| compound | case | functional | remark | Ga 2p3/2 relative binding energy (substrate line set to zero) [eV] |
|---|---|---|---|---|
| hydroxylated β-Ga2O3(010), with 5.8 terminal OH and 5.8 bridging OH per nm² | surface Ga atom (bonded to 4 O, and to F of the adsorbate; 1.8 Å below the adsorbate-free surface's top heavy atom) beside intact adsorbed MoF6, coverage 0.73 per nm² | PBEsol ΔSCF on r2SCAN+rVV10 geometries | its lab check passed, but had no case like this; at best metastable, as a reacted form is lower; a bond of the surface opens | 0.43 |